Calculated properties

At the PBE level, MgCoTi2O6 (R3) (+3.6% uniaxial strain along [1-100], other dimensions held) (remark: doubtful) shows an E(ε) − E(0) of 11.41 meV/atom.
According to LDA, ordered MoSe<sub>0.25</sub>Te<sub>1.75</sub> (Pm, #6) ((001) biaxial strain, ε = -1.5%) (remark: doubtful) has a hole conductivity effective mass (directional harmonic mean) of 0.801 m_0.